DFT results

an N vacancy near the interface of Al2O3 on Al0.25Ga0.75N(0001), 3.5 Å into the Al0.25Ga0.75N from interface 2, the N face, (000-1), of Al0.25Ga0.75N against Al2O3, at a site bonded to 4 Ga
functional: TASK
remark: one site in one model; the same calculation in HSE06 missed its lab check
transition level above valence band of Al0.25Ga0.75N (+1/-1): 2.90 eV

Ge atom on the Ga site of a Ga dangling bond backed by three N, near the interface of SiO2 on the polar faces of Al0.25Ga0.75N, 0.5 Å deep in Al0.25Ga0.75N, measured from interface 1, its cation face (0001) adjoining SiO2
functional: HSE06
remark: one site in one model; the defect moves or rebonds away from this site; includes a wider rearrangement of the stack; this method missed its lab check
transition level above valence band of Al0.25Ga0.75N (+2/+1): 1.99 eV

Al vacancy near the interface of Si3N4 deposited on the polar faces of Al0.25Ga0.75N, 3.2 Å deep in Al0.25Ga0.75N, measured from interface 1 (metal-polar (0001) face of Al0.25Ga0.75N against Si3N4), 4 N neighbours
functional: TASK
remark: one site in one model; a broken-symmetry spin state; the same calculation in HSE06 missed its lab check
transition level above valence band of Al0.25Ga0.75N (+1/0): 0.28 eV